Calculated properties

In$_2$Al$_2$AsSb$_3$ [P1], Al$_{\mathrm{As}}^{×}$ center, 32-atom cell, from the pure elements; MACE-MPA-0 (machine-learned potential); formation enthalpy: 1.55 eV